Calculated properties

| formula | space group | case | functional | result |
|---|---|---|---|---|
| Ir₃Si (101) | I4/mcm | sites: 1 | RPA, on RPBE's structures | RPA adsorption energy of H₂O -0.57 eV; RPA adsorption energy of NH₃ -1.13 eV; RPA adsorption energy difference (H₂O minus NH₃) 0.56 eV |
| Ti₂HfPbO₈ (010) | C2/c | sites: 1 | the study of adsorption in the RPA (on RPBE's orbitals and r2SCAN+rVV10's structures) | RPA adsorption energy of H₂O -1.10 eV |